{"formula": "TiO2(001) (anatase, hydroxylated, terminal OH at 4.7 nm⁻²)", "case": "Ti atom (in C8H25N4Ti; bonded to 4 N, and to O of the surface) of reacted Ti(NMe2)4 (turned into C8H25N4Ti (with H from the slab, on O)), surface concentration Γ = 0.78 nm⁻²", "xc": "PBEsol ΔSCF on r²SCAN+rVV10 geometries", "remark": "not checked against measurements; the real surface's full reconstruction is left out; other products may be lower; less sure for a transition metal in a compound", "core-level Ti 2p3/2 binding-energy shift (relative to Ti bonded to 4 N in gaseous Ti(NMe2)4) [eV]": 1.15}
{"formula": "clean TiN(100)", "case": "surface Ti atom (bonded to H and 5 N, and to Si of the adsorbate; 0.1 Å below the adsorbate-free surface's top heavy atom) beside intact adsorbed SiH3, surface concentration Γ = 0.86 nm⁻²", "xc": "PBEsol ΔSCF on r²SCAN+rVV10 geometries", "remark": "its lab check passed, but had no case like this", "Ti 2p3/2 relative binding energy (substrate line set to zero) [eV]": 0.10}